Calculated properties

* a-Al₀.₇Nd₀.₃O₁.₅/ML WS₂ interface: r2SCAN with hybrid band edges (remark: a learned potential made the glass; this method failed its lab check; 4f levels left out) conduction-band offset ΔEc (barrier for electrons) 2.487 eV, valence-band offset ΔEv (barrier for holes) 1.757 eV
* PtSeTe on PtSSe: r2SCAN+rVV10 with HSE06 band edges (remark: this method failed a lab check: barrier for holes) valence band offset ΔEv (positive if lower in PtSeTe) -1.060 eV
* P4/nmm NdOBr(001) on R-3m CuAlO2(01-12): r2SCAN+rVV10 with HSE06 band edges (remark: 4f levels left out) valence band offset ΔEv (positive if lower in CuAlO₂) -2.33 eV, conduction band offset ΔEc (positive if lower in CuAlO₂) -0.34 eV
* largely disordered Ir₃Tl on a-ZrO₂, with 7 interfacial O atoms per nm²: r2SCAN meta-GGA (remark: a learned potential made the glass) vacuum WF of the gate electrode with the dielectric removed 4.571 eV
* SiO₂(110) [I4̄2d]/Sr₂ZnN₂(110) [I4/mmm] heterojunction: r2SCAN+rVV10 with HSE06 band edges valence band offset ΔEv (positive if lower in Sr₂ZnN₂) -3.71 eV, conduction band offset ΔEc (positive if lower in Sr₂ZnN₂) 2.50 eV
* P63/mmc SrCuAs(0001) on P63/mmc MoS2(0001): r2SCAN+rVV10 with HSE06 band edges valence band offset ΔEv (positive if lower in MoS₂) 1.18 eV, conduction band offset ΔEc (positive if lower in MoS₂) 0.26 eV
* a-Zr₀.₆Ba₀.₄O₁.₁₆N₀.₂₉/GaN interface: r2SCAN with hybrid band edges (remark: a learned potential made the glass; this method failed a lab check: barrier for electrons) conduction-band offset ΔEc (barrier for electrons) 1.293 eV
* Fm-3m Al(100) on Pnma Sr2Sn(001): r2SCAN+rVV10 with HSE06 band edges (remark: this method failed a lab check: a barrier's change between two metals on one substrate) Schottky barrier Φn 0.36 eV, Schottky barrier Φp 0.16 eV
* junction between SiGe (62.5% Ge) and SiSn (3.125% Sn), (001) orientation, at the in-plane lattice constant of Si₀.₅Ge₀.₅: HSE06 + spin-orbit coupling conduction band offset ΔEc (positive if lower in Si₀.₃₇₅Ge₀.₆₂₅) -0.472 eV, valence band offset ΔEv (positive if lower in Si₀.₉₆₈₇₅Sn₀.₀₃₁₂₅) 0.360 eV, calculated energy gap of Si₀.₃₇₅Ge₀.₆₂₅ 0.936 eV, calculated energy gap of Si₀.₉₆₈₇₅Sn₀.₀₃₁₂₅ 0.824 eV
* Cs₂PtC₂(112̄0) [P3̄m1]/Ca₂Sn(100) [Pnma] heterojunction: r2SCAN+rVV10 with HSE06 band edges valence band offset ΔEv (positive if lower in Ca₂Sn) -1.40 eV, conduction band offset ΔEc (positive if lower in Ca₂Sn) -0.26 eV
* monolayer ZrNCl on graphite: r2SCAN+rVV10 work per unit area to rigidly separate the interface 0.289 J m-2, sheet-to-surface distance 3.323 angstrom, work function Φ of the contact 4.319 eV, change in E_vac after adding the 2D layer 0.464 eV
* AlAs(110) [F4̄3m]/RbLaO₂(101̄4) [R3̄m]: r2SCAN+rVV10 work of separation 0.74 J m-2, shortest nearest-neighbour distance across the interface 1.74 angstrom, interface dipole potential step ΔV 2.14 eV